DFT results

Q: What does hybrid DFT (HSE06) give for the (110) surface of Ru3B (Cmcm) (8.0 Å film) (remark: doubtful: it includes the strain energy of another functional's geometry)?
A: The surface formation energy is 3.7 J m-2.

Task: estimate the DFT (r2SCAN) result for the (110) surface of Ag2GeTe3 (Cmc21) (19.8 Å film).
Answer: surface formation energy 0.2 J m-2

Task: estimate the r2SCAN+rVV10 result for monoclinic KGaSe2 (001) (C2/c) (21.4 Å thick film).
Answer: surface formation energy 0.4 J m-2

Task: estimate the r2SCAN+D4 result for the (11-20) surface of In2Al3P3Sb2 (R3m) (4.2 Å film) (remark: doubtful: it includes the strain energy of another functional's geometry).
Answer: surface formation energy 0.6 J m-2

Task: estimate the hybrid DFT (HSE06) result for cubic V2Al3 (001) (P4132) (8.3 Å thick film) (remark: doubtful: it includes the strain energy of another functional's geometry).
Answer: surface formation energy 1.8 J m-2

Q: What does r2SCAN+rVV10+SOC give for monoclinic RbInP (010) (C2/m) (8.3 Å thick film)?
A: The surface formation energy is 0.6 J m-2.

Q: What does DFT (PBEsol) give for rhombohedral Zr4C3P (11-20) (R-3m) (5.1 Å thick film)?
A: The surface formation energy is 3.0 J m-2.

Q: What does DFT (r2SCAN) give for the (010) surface of TlTaSe3 (Pnma) (7.2 Å film)?
A: The surface formation energy is 0.2 J m-2.

Task: estimate the PET-OMat-S (machine-learned potential) result for the (10-10) surface of Ti2GaN (P63/mmc) (7.7 Å film).
Answer: surface formation energy 2.2 J m-2

Q: What does HSE12s give for the (100) surface of LaIrSn3 (I4mm) (7.1 Å film) (remark: doubtful: it includes the strain energy of another functional's geometry)?
A: The surface formation energy is 0.9 J m-2.

Task: estimate the hybrid DFT (HSE06) result for rhombohedral YLuO3 (11-20) (R3c) (5.7 Å thick film).
Answer: surface formation energy 1.2 J m-2

Q: What does DFT (PBEsol) give for orthorhombic FeSO4 (100) (Pmn21) (11.9 Å thick film) (remark: not the ground state)?
A: The surface formation energy is 0.4 J m-2.